Computed values

Task: estimate the r2SCAN result for intermetallic Sc4Mn5RuSn2 (C2/m).
Answer: mean distance from Ru to its 8 nearest neighbours 2.808 Å and mean distance from Mn to its 8 nearest neighbours 2.864 Å